Q: What does DFT-LDA give for Si substituting for B in CuBSSe (I212121) (1 in 10) (remark: doubtful: it includes the strain energy of another functional's geometry)?
A: The substitution energy E_sub is 1.47 eV.

Q: What does r2SCAN+D4 give for the (1 0 0) surface plane of orthorhombic Ag3BrI2 (Imm2) (film thickness 11.3 Å)?
A: The E_vac − E_CBM is 4.18 eV.

Q: What does HSE06 hybrid DFT give for the (010) surface of W2Ga2Al7 (C2/m) (8.1 Å film)?
A: The theoretical energy band gap is 0.00 eV.

Task: estimate the r2SCAN meta-GGA result for monoclinic Nb4Pd7Pt5 (Cm).
Answer: cell volume per atom 15.5 Å3/atom